First-principles data

compound & symmetry & system & method & calculated band gap E_g [eV] & lab value \\
\hline
(11-20) In2 N1 P1 surface & P3m1, #156 & 5.8 Å thick film & HSE03 & 1.09 & - \\
(0 1 0) O5 Ta2 surface & Cmmm, #65 & 19.5 Å thick film & PBEsol & 0.92 & bulk O5 Ta2 (phase not stated): band gap = 4.2 eV (300 K) \\
Ga1 In5 Se6 & Cm, #8 & 2D sheet, thickness 1 layer & LDA & 1.39 & - \\
(0 0 1) Ag2 Li1 surface & P2/m, #10 & 13.5 Å thick film & optB86b-vdW & 0.00 & - \\
In1 Te1 & - & 2D sheet & HSEsol & 2.35 & - \\
(11-20) Au1 Mn2 Ni1 Sb2 surface & R3m, #160 & 6.4 Å thick film & PBEsol & 0.00 & - \\
chalcopyrite CuTlSe2 & - & - & PBEsol & 0.00 & - \\
Ga6TeS5 & - & sheet & HSE06@PBE & 2.95 & - \\